DFT (r2SCAN) run on ZnₓMg₁₋ₓAl₂O₄ (x = 0.25) [No. 227], random alloy finished: formation energy from the elements = -3.17 eV per atom
DFT (r2SCAN) run on NiBi [No. 63], Bi and Ni on each other's sites, charge: 0 finished: close anti-site pair energy = 2.44 eV
r²SCAN+U run on BaYMn₂O₅ [No. 123], Mn and Y on each other's sites, charge: 0 finished: close anti-site pair energy = 2.24 eV
DFT (r2SCAN) run on AgGeSiP₃(1 0 0) surface [No. 8], outermost layer AgP, subsurface Si finished: E_vac − EF = 5.37 eV
r²SCAN+U run on Cr₂SnTeO₈(0 1 0) surface [No. 65], outermost layer 2 O, subsurface Cr₂SnTeO₄, from the bulk band edges finished: E_vac − E_CBM = 5.56 eV
DFT (r2SCAN) run on diamond (C), germanium–vacancy pair finished: binding energy Eb for Ge_C[0] + V_C[+1] ⇌ (Ge_C-V_C)[+1] (positive means attraction) = 5.59 eV, binding energy Eb for Ge_C[0] + V_C[0] ⇌ (Ge_C-V_C)[0] (positive means attraction) = 5.78 eV, binding energy Eb for Ge_C[0] + V_C[-1] ⇌ (Ge_C-V_C)[-1] (positive means attraction) = 6.05 eV, binding energy Eb for Ge_C[0] + V_C[-2] ⇌ (Ge_C-V_C)[-2] (positive means attraction) = 7.89 eV
DFT (r2SCAN) run on skutterudite Co₂Ge₃S₃(11-20) surface [No. 148], outermost layer Ge₂S₂, subsurface Co₄Ge₂S₂, from the bulk band edges finished: E_vac − E_CBM = 4.13 eV
r²SCAN+rVV10 run on MoTe₂ [No. 11], dilute Al solute (remark: it replaces Mo; with a chemical potential of -0.87 eV for the replaced atom) finished: solution enthalpy referenced to the pure solute element = 0.28 eV
r²SCAN+rVV10 run on GeAs4Se7 [P-3m1], (10-14) surface, ending in Se over Se and GeAs4Se3 finished: outward shift δz of outer Se atoms with respect to mid-slab = -0.13 Å
r²SCAN+rVV10 with HSE06 band edges run on příbramite (CuSbSe₂), antimony-site tin, under the most favorable growth conditions for the defect finished: formation energy (charge 0, Fermi level at VBM) = 0.85 eV, formation energy (charge -1, Fermi level at VBM) = 0.88 eV
DFT (r2SCAN) run on monoclinic Ga₂O₃, oxygen-site nitrogen complexed with gallium-site calcium (remark: Ca_Ga–N_O(+1) has rearranged away from the named sites; the host may rearrange around Ca_Ga–N_O(+1)) finished: metastable ε(+2/+1) − Ev = 0.17 eV, metastable ε(+1/0) − Ev = 1.35 eV
DD-RSH-CAM run on MgHgZn2Se4 [I-42m], Se vacancy finished: ε(+2/0) − Ev = 1.24 eV, Ec − ε(+2/0) = 1.29 eV
r²SCAN with HSE06 band edges run on Hf₃TiO₈ [No. 121], oxygen-site chlorine, Wyckoff 8i, x = 0.22, y = 0.22, z = 0.41, growth conditions giving the defect its lowest formation energy finished: ΔHf (EF = E_VBM + Eg/2) = 0.92 eV
r²SCAN+rVV10 run on Y₄IrTe₂Se(0 0 1) surface [No. 10], outermost layer 2 Te, subsurface 2 Y finished: E_vac − EF = 5.59 eV
DFT (r2SCAN) run on LaP₇(0 0 1) surface [No. 14], outermost layer P, subsurface P, P and P finished: computed band gap at the surface = 0.44 eV
hybrid DFT (HSE06) run on Ba₄SrO₅ [No. 87], strontium-site lanthanum finished: ε(+1/0) − Ev = 3.49 eV, Ec − ε(+1/0) = 0.00 eV
r²SCAN+rVV10 with HSE06 band edges run on Ta₂Sb₂S₇ [No. 44], hydrogen interstitial, under the most favorable growth conditions for the defect (remark: further charges may be stable) finished: formation energy (charge +1, Fermi level at VBM) = 0.56 eV, formation energy (charge -1, Fermi level at VBM) = 1.71 eV
r²SCAN with HSE06 band edges run on Ba₂InGaO₅ [No. 74], indium-site magnesium (remark: further charges may be stable) finished: N_unpaired (q = 0) = 1, N_unpaired (q = -1) = 0.00
hybrid DFT (HSE06) run on monoclinic HfO₂ [No. 14], hafnium-site silicon complexed with hafnium-site silicon (remark: some electrons of Si_Hf–Si_Hf(-4) may be the host's own; Si_Hf–Si_Hf(-4) may not be converged; some electrons of Si_Hf(-2) may be the host's own) finished: binding energy Eb for Fermi energy at the conduction band edge (positive means attraction) = -0.37 eV
r²SCAN+rVV10 run on GdTe(1 1 0) surface [No. 225], outermost layer GdTe, subsurface GdTe finished: half the trace of the surface stress tensor (tensile positive) = 1.0 N/m
hybrid DFT (HSE06) run on BaMg2Bi2 [P-3m1], Bi vacancy (remark: further charges may be stable) finished: ε(+1/0) − Ev = 1.12 eV, Ec − ε(+1/0) = 0.00 eV
DFT (r2SCAN) run on geversite (PtSb₂), neutral platinum vacancy, Pt-rich limit finished: ΔEf = 3.79 eV
r²SCAN+U+rVV10 run on Cs3Cr2Cl9 [P63/mmc], (10-11) surface, ending in Cl over Cs finished: outward shift δz of outer Cl atoms with respect to mid-slab = -0.03 Å
r²SCAN with HSE06 band edges run on Cs₂LiAl₃F₁₂ [No. 166], aluminum-site silicon finished: ε(+1/-1) − Ev = 7.58 eV, Ec − ε(+1/-1) = 2.03 eV